Q: What does r2SCAN+rVV10 give for an O atom (bonded to C; one of 2 alike) of intact adsorbed dicobalt hexacarbonyl tert-butylacetylene on Mo(110) (clean surface) (coverage 0.65 × 10¹⁴ cm⁻²) (remark: partly dissociated, with a bond stretched by over 18%)?
A: The bond length O-C is 1.14 Å and the height above the adsorbate-free surface's top heavy atom is 4.7 Å.